First-principles data

amorphous Ga-Zn oxide (Ga:Zn = 1:5), Zn atom (bonded to 4 O; 3.91 Å from the defect) at an O vacancy (charge 0; the missing O was bonded to 1 Ga and 3 Zn; nearest metals Zn at 1.5 Å, Zn at 1.6 Å, Zn at 1.6 Å, Ga at 2.6 Å and Zn at 3.2 Å) | HSE06 on r2SCAN geometries (remark: such values missed their lab check; a learned potential made the glass) | ⁶⁷Zn quadrupolar coupling constant C_Q -20.4 MHz
amorphous Ga-Zn oxide (Ga:Zn = 1:2), Zn atom (bonded to 4 O; 3.76 Å from the defect) at an O vacancy (charge 0; the missing O was bonded to 1 Ga and 2 Zn; nearest metals Ga at 1.5 Å, Zn at 1.5 Å, Zn at 1.9 Å, Ga at 3.0 Å and Zn at 3.3 Å) | LAK on r2SCAN geometries (remark: such values missed their lab check; a learned potential made the glass) | ⁶⁷Zn quadrupolar coupling constant C_Q 14.4 MHz